{"compound": "CH4 on clean sphalerite-structure ZnS(110)", "system": "coverage 0.82 per nm², intact", "method": "r2SCAN+rVV10", "minimum non-bonding separation of adsorbate C from surface Zn [Å]": 2.92, "largest-magnitude change in C-H bond length on adsorption (signed) [Å]": 0.006}